DFT results

MACE-MPA-0 (machine-learned potential) predicts that HfVNi4Si4 [Cmmm] has a softest optical mode frequency at q = 0 (negative if unstable) of 73.17 cm⁻¹.
SevenNet-0+D3(BJ) (machine-learned potential) predicts that Ba1 Cs2 S4 Zn2 [C2/m, monoclinic] has a volume of 29.1 Å^3/atom.
When unstrained SiC (4H, P63mc) is measured, the hole mass is 1 m_e (density-of-states). GFN1-xTB (tight binding) predicts that 4H-SiC (shear strain of +4.5% between the [1-100] and [11-20] directions) has a directionally averaged hole effective mass (harmonic mean) of 1.019 m_0, a strain-induced change in total energy of 9.767 meV atom⁻¹ and a shear stress σ_s of 6.152 GPa.
PBEsol gives Br4 Na2 Zn1 [Cmmm, orthorhombic] (under biaxial strain of +2% in the (001) plane) (remark: doubtful) a directionally averaged hole effective mass (harmonic mean) of 1.103 m_0.